Computed values

Within rev-vdW-DF2, the band of the antisymmetric C-H stretch of CH3 bonded to N (mixed with the antisymmetric C-H stretch of CH3 bonded to C; the higher in wavenumber of 2 such; 2 modes per cell) at the reacting site after the step Si-H* + Mo(NtBu)2(NMe2)2 → Si-Mo(NtBu)2(NMe2)* + HNMe2 on Si(100)-(2×1), with one H on each dimer atom (1.2 nm² cell) (remark: the product may have lower forms) is found to have a harmonic wavenumber (intensity-weighted mean) of 3027 cm-1.